Simulation summary

compound  space group  theory  result  measured
orthorhombic Ta2SnSe4  No. 44  DFT-r2SCAN  density 7.89 g/cm³; energy above competing phases 58 meV/atom; cohesive energy 4.94 eV/atom; states at Fermi level 0.36 per eV per atom  -
ScIrSi  Pnma  r2SCAN+rVV10  density 9.30 g/cm³; energy above competing phases -116 meV/atom; cohesive energy 6.77 eV/atom; states at Fermi level 0.26 per eV per atom  -
orthorhombic ZrGe (zirconium monogermanide)  No. 62  DFT-r2SCAN  density 7.23 g/cm³; energy above competing phases -27 meV/atom; cohesive energy 5.65 eV/atom; states at Fermi level 0.17 per eV per atom  -
scheelite-type BaWO4  I41/a  r2SCAN+rVV10  density 6.44 g/cm³; energy above competing phases -64 meV/atom; cohesive energy 6.55 eV/atom  density 6.4 g/cm³ (tetragonal)
tetragonal SnMgNa2Te4  No. 121  r2SCAN+rVV10  density 4.75 g/cm³; energy above competing phases 12 meV/atom; cohesive energy 2.96 eV/atom  -
monoclinic V6Sr8O19  No. 5  r2SCAN+U  density 5.15 g/cm³; energy above competing phases 6 meV/atom  -
calcium magnesium orthosilicate olivine  -  DFT-r2SCAN  density 3.06 g/cm³; energy above competing phases -14 meV/atom; cohesive energy 6.05 eV/atom  density 3.046 g/cm³ (monticellite, 298 K)
tetragonal GaInCu2S4  No. 82  DFT-r2SCAN  density 4.59 g/cm³; energy above competing phases 4 meV/atom; cohesive energy 3.78 eV/atom  -
monoclinic Zn3(PO4)2 (zinc orthophosphate)  No. 15  r2SCAN+rVV10  density 4.24 g/cm³; energy above competing phases -8 meV/atom; cohesive energy 4.85 eV/atom  density 3.83 g/cm³ (monoclinic)
trigonal ZnMg2As2  No. 156  DFT-r2SCAN  density 4.37 g/cm³; energy above competing phases 9 meV/atom  -
monoclinic MgBa2Na6  No. 12  DFT-r2SCAN  density 1.93 g/cm³; energy above competing phases 50 meV/atom; cohesive energy 1.34 eV/atom; states at Fermi level 0.51 per eV per atom  -
orthorhombic SnBaS3  No. 62  r2SCAN+rVV10  density 4.78 g/cm³; energy above competing phases -18 meV/atom; cohesive energy 4.33 eV/atom  SnBaS3 (monoclinic): density 4.14 g/cm³ (experimental)
trigonal ZnIr2Li6  No. 164  DFT-r2SCAN  density 6.99 g/cm³; energy above competing phases 199 meV/atom; cohesive energy 2.82 eV/atom; states at Fermi level 0.41 per eV per atom  -
Cu2MoO5  C2/m  r2SCAN+rVV10  density 4.85 g/cm³; energy above competing phases 56 meV/atom; cohesive energy 4.96 eV/atom  -
LN-type zinc metastannate  -  DFT-r2SCAN  density 6.86 g/cm³; energy above competing phases 32 meV/atom; cohesive energy 4.39 eV/atom  -
orthorhombic GaMnGeO5  No. 58  r2SCAN+U  density 4.53 g/cm³; energy above competing phases -9 meV/atom  -
orthorhombic Co7Ge  No. 65  DFT-r2SCAN  density 9.01 g/cm³; energy above competing phases 53 meV/atom; cohesive energy 4.59 eV/atom; states at Fermi level 0.61 per eV per atom  -
trigonal Mg2SrP2  No. 164  r2SCAN+rVV10  density 2.86 g/cm³; energy above competing phases -130 meV/atom; cohesive energy 3.69 eV/atom  -
monoclinic Bi2Sr2O2S3  No. 12  DFT-r2SCAN  density 5.82 g/cm³; energy above competing phases -2 meV/atom; cohesive energy 4.24 eV/atom  -
monoclinic SnSi2S6  No. 15  r2SCAN+rVV10  density 2.92 g/cm³; energy above competing phases 68 meV/atom; cohesive energy 4.11 eV/atom  -
inverse spinel nickel gallate  No. 74  DFT-r2SCAN  density 6.18 g/cm³; energy above competing phases -36 meV/atom; cohesive energy 4.96 eV/atom  -
cubic Co2LiS4  No. 227  DFT-r2SCAN  density 3.84 g/cm³; energy above competing phases 71 meV/atom; cohesive energy 3.90 eV/atom; states at Fermi level 0.79 per eV per atom  -
cubic Co4ZrHo  No. 216  DFT-r2SCAN  density 9.46 g/cm³; energy above competing phases 41 meV/atom; states at Fermi level 0.64 per eV per atom  -
Zr4TiN5  I4/m  DFT-r2SCAN  density 6.91 g/cm³; energy above competing phases 49 meV/atom; cohesive energy 7.04 eV/atom; states at Fermi level 0.37 per eV per atom  -